{"formula": "ZrSn3S7Se", "sg": "P3m1", "xc": "DD-RSH-CAM", "calculated VBM–CBM gap [eV]": 1.72}
{"formula": "Ag3NbO4", "sg": "Imm2", "xc": "r²SCAN", "remark": "doubtful: it relaxed to a cell whose proportions differ from the given one's by over 8%", "hole conductivity effective mass (directional harmonic mean) [m_e]": 3.786}
{"formula": "RbI2", "sg": "I4/mmm", "xc": "mBEEF", "E_f [eV atom⁻¹]": -1.29}
{"formula": "Sr2Au3Si", "sg": "R-3m", "xc": "HSE", "bulk modulus B0 [GPa]": 69}